Calculated properties

| formula | symmetry | theory | formation energy from the elements [eV per atom] |
|---|---|---|---|
| Al3NiLi2 | P-3m1 | DFT-r2SCAN | -0.30 |
| germanium tetrafluoride (GeF4) | I-43m | DFT-r2SCAN | -2.53 |
| RhMg2Sr2 | P21/m | DFT-r2SCAN | -0.27 |
| Ti3AlS6 | C2/m | DFT-r2SCAN | -1.47 |
| CdPd5P | P4/mmm | DFT-r2SCAN | -0.49 |
| AcGeTe4 | Pmn21 | r2SCAN+D4 | -0.83 |
| Ga2Tl2Ba | I4/mmm | DFT-r2SCAN | -0.38 |
| Ag3Cs2BH4 | P3 | r2SCAN+rVV10 | -0.23 |
| Al2AgCa | R-3m | DFT-PBEsol | -0.34 |
| Rh2RuHf3 | P-3m1 | DFT-r2SCAN | -0.85 |
| PtOs2 | R-3m | DFT-r2SCAN | 0.03 |
| potassium hexachloroplumbate (K2PbCl6) | P-31m | r2SCAN+rVV10 | -1.50 |